DFT results

Formula  Space group  observed  Functional  Maximum local spin moment [μB]
CrF3  R-3c  ordered moment 3 μB (for Cr, 4.2 K)  PBE  2.991
cadmium chromium selenide  I41/amd  -  RPBE  3.195